Calculated properties

Ba$_{4}$Pt$_{4}$Zn$_{3}$Cd intermetallic (Imm2) was studied in GGA-PBEsol, where its volume equals 25.7 Å^3/atom.
the manganese nickel sulfide MnNi$_{3}$S$_{4}$ (P$\bar{4}$3m) ((110) plane strained biaxially by -1.5%) was studied in PET-OMat-S (machine-learned potential), where its volume equals 16.9 Å^3/atom.
BaPtInSn$_{2}$ intermetallic (Imm2) was studied in PET-MAD-S 1.6 (machine-learned potential), where its volume equals 27.0 Å^3/atom.
Ti$_{5}$VNiPd intermetallic (Pmm2) was studied in optB88-vdW, where its volume equals 15.1 Å^3/atom.
PtSiP$_{2}$ (P$\bar{4}$m2) was studied in DFT-LDA, where its volume equals 17.8 Å^3/atom.
Within DFT-LDA, the yttrium bismuth oxide YBiO$_{3}$ (R3c) is found to have a volume of 15.0 Å^3/atom.
CaNi$_{3}$Al$_{2}$ intermetallic (P6/mmm) was studied in PET-OMat-S (machine-learned potential), where its volume equals 15.1 Å^3/atom.
TaMoAsP (Imm2) was studied in r²SCAN, where its volume equals 15.9 Å^3/atom.